HSE06 hybrid DFT gives VCu7Ru in Imm2 (remark: doubtful: it includes the strain energy of another functional's geometry) a formation energy referenced to the I4/mmm phases of VRu₈ and VCu₈ of 68.50 meV/atom. PBEsol+D3(BJ) gives the (010) face of SrI₂ in Pbca, orthorhombic (d_slab = 15.2 Å) a VBM depth below vacuum of 6.27 eV. HSE12 gives Y₂CoPtC in P4/mmm, tetragonal a N(E) within ~0.4 eV of EF of 0.331 states/eV per atom. DFT (PBEsol) predicts that the (101) face of Ca₄AlSn₃ in I4/mcm, tetragonal (d_slab = 13.3 Å) has a workfunction of 3.25 eV. HSE06 hybrid DFT predicts that the (001) face of Zr₄N₅ in C2/m, monoclinic (d_slab = 20.4 Å) has a workfunction of 3.35 eV. r2SCAN meta-GGA gives a neutral germanium vacancy (V(Ge)) (next to 2 Ta and 8 Ti) in Ti₄TaGe₃ in I4/mcm, tetragonal (32 atoms per supercell) an average nearest-neighbor outward relaxation at the defect site of -0.035 Å and a maximum atomic displacement in the host lattice of 0.187 Å. BEEF-vdW gives the (110) face of CrGeO₄ in I4₁md, tetragonal (d_slab = 6.6 Å) (remark: doubtful: it includes the strain energy of another functional's geometry) an E_surf of 0.97 J/m2. r²SCAN+rVV10 gives a sheet of Ge₂Te₃ in P3̄1m, trigonal (N = 4 layers) a computed Eg of 0.00 eV. r2SCAN meta-GGA gives a neutral Se vacancy in In4HgSeTe2 in P2/m (32-atom cell) a N(E) within ~0.4 eV of EF of 0.338 states/eV per atom. DFT (PBEsol) gives substitutional chlorine on the sulfur site (Cl(S)) (site 1 of 2) in a sheet of TiS₂I₂ (1 out of 12) a cell spin magnetic moment of 1 μ_B and a highest spin magnetic moment among all atomic sites of 0.274 μ_B. TPSS gives Ag₄B₄TeSSe₆ in P1, triclinic an effective mass of electrons of 0.28 m_e. DFT (PBEsol) predicts that Sn substituting for Sb in Sr2SbBr in R-3m (1 in 7) has a cell spin magnetic moment of 0.999 μ_B and a highest spin magnetic moment among all atomic sites of 0.238 μ_B. SevenNet-0 (machine-learned potential) predicts that C substituting for N (next to 4 Hf and 2 Zr) in Hf3ZrN2 in C2/m (1 in 12) has a ΔE_sub of 1.49 eV. HSE06 hybrid DFT predicts that a (010) film of IrAsTe (thickness t ≈ 12 Å) has a conduction band minimum below the vacuum level of 4.27 eV. r²SCAN+rVV10+SOC gives Ca₂In₃ in Fdd2, orthorhombic a N(E) within ~0.2 eV of EF of 0.419 states/eV per atom. DFT-LDA gives a neutral S vacancy (site 1 of 8) in TiSn3S8 in P3m1 (48-atom cell, from the pure elements) (remark: doubtful: it includes the strain energy of another functional's geometry) an E_form of 2.05 eV.